Calculated properties

Al2InNAs2 [P3m1], under biaxial strain of +3% in the (0001) plane, other dimensions fixed by vdW-DF3-opt2 → computed band gap 0.00 eV